Calculated properties

When Cs2PbCl2IBr [Fmm2] is calculated with LAK (remark: doubtful: it includes the strain energy of another functional's geometry), the energy of mixing from Cs2PbCl2Br2 and Cs2PbCl2I2 in the I4/mmm structure is 3.065 meV/atom.